We ran PBEsol on TiAg2 in Cmcm (remark: not the ground state) and found that its near-Fermi-level density of states (DOS, window half-width ≈ 0.2 eV) is 0.495 states/eV per atom, its DOS spin polarization near EF is 20.70 %, its maximum site-projected spin moment is 0.509 Bohr magnetons and its energy per atom referenced to the P4/nmm structure is 37.15 meV/atom.

We ran r2SCAN on Ni2GaSi in P63/mmc and found that its near-Fermi-level density of states (DOS, window half-width ≈ 0.2 eV) is 0.295 states/eV per atom.

When HfSe2 in R-3m (on the lattice of TiSe2) is calculated with r²SCAN+rVV10+SOC, the near-Fermi-level density of states (DOS, window half-width ≈ 0.2 eV) is 0.114 states/eV per atom.

We ran SCAN+rVV10 on ScZrV2Bi2 in I4mm and found that its near-Fermi-level density of states (DOS, window half-width ≈ 0.2 eV) is 0.592 states/eV per atom.

When Zr2NbC in P-6m2 is calculated with PBEsol, the near-Fermi-level density of states (DOS, window half-width ≈ 0.2 eV) is 0.996 states/eV per atom.

When IrO3 in P6322 is calculated with MN15-L, the near-Fermi-level density of states (DOS, window half-width ≈ 0.2 eV) is 0.605 states/eV per atom.

When ScZrRuFe in F-43m is calculated with AM05, the near-Fermi-level density of states (DOS, window half-width ≈ 0.2 eV) is 0.784 states/eV per atom and the average Fermi velocity is 3.869 10⁵ m/s.

We ran AM05 on Ca3MgO in Pm-3m and found that its near-Fermi-level density of states (DOS, window half-width ≈ 0.2 eV) is 0.598 states/eV per atom.

When TiV2WN4 in P3m1 is calculated with r²SCAN+SOC, the near-Fermi-level density of states (DOS, window half-width ≈ 0.2 eV) is 0.295 states/eV per atom.

When RuRh in P-6m2 is calculated with r2SCAN, the near-Fermi-level density of states (DOS, window half-width ≈ 0.2 eV) is 1.072 states/eV per atom, the average Fermi velocity is 4.707 10⁵ m/s, the isotropically averaged Drude plasma energy is 7.721 eV, the ωp (basal plane) is 7.964 eV, the c-axis unscreened plasma energy is 7.210 eV and the ρ0λ averaged over transport directions is 4.848 10⁻¹⁶ Ω m².

When SrTiSb in I4/mmm (+1% biaxial strain in the (110) plane) is calculated with LDA, the near-Fermi-level density of states (DOS, window half-width ≈ 0.2 eV) is 1.168 states/eV per atom.

When Ta2NbWCu2 in Cmmm is calculated with LDA+SOC, the near-Fermi-level density of states (DOS, window half-width ≈ 0.2 eV) is 0.643 states/eV per atom.